formula & symmetry & system & theory & remark & result & measured \\
\hline
cubic Cu$_{4}$Zr$_{3}$Pd & Im$\bar{3}$m, No. 229 & - & DFT-PBEsol & doubtful: the cell and its end members may not have kept one structure & alloy formation enthalpy from the Pm$\bar{3}$m parent compounds CuZr and CuPd 6.948 meV/atom & - \\
monoclinic Bi$_{4}$PO$_{4}$Cl(010) surface & C2/m, No. 12 & film thickness 3.9 Å & SevenNet-l3i5 (machine-learned potential) & - & surface energy 0.33 J/m^2 & - \\
TiGeSi & - & (001)-oriented film, film thickness ~9 Å, plane indexed on the ordered lattice, C replacing the outermost Ge atoms & DFT-PBEsol & - & mean nearest-neighbour distance 2.060 Å; out-of-plane distance between the outermost atoms 7.480 Å; first-neighbor distance from a substitutional site to the film's host atoms 1.855 Å & - \\
tetragonal SiGe$_{2}$N$_{4}$ & I$\bar{4}$2d, No. 122 & neutral vacancy on the Si sublattice (V$_{Si}$), 28-atom supercell & DFT (LDA) & - & total spin magnetic moment of the cell 4 μB; maximum atom-resolved spin moment 0.684 μB & - \\
orthorhombic P$_{2}$Te$_{3}$(010) surface & Pnma, No. 62 & film thickness 3.8 Å & DFT-PBE & - & mean nearest-neighbour distance 2.524 Å; slab thickness between the outermost nuclei 3.402 Å; min. internuclear distance 2.518 Å & - \\
Ga5AlN3P3 & P3m1 & neutral Ga vacancy (site 5 of 5), 48-atom cell & DFT-PBEsol & - & largest displacement of a host atom 0.366 Å & - \\
fcc gold(111) surface & - & film thickness 7.1 Å & WC & - & electron work function 5.30 eV & work function 5.3 eV (single crystal, (111) face) \\
CsCl-type YCu & - & substitutional Ga impurity at the Cu site (Ga$_{Cu}$), sublattice concentration 1/16 & DFT-PBEsol & - & length of lattice vector a 3.433 Å; mean dopant-site bond length (CN = 8) 3.014 Å; change in cell volume per atom 0.613 % & - \\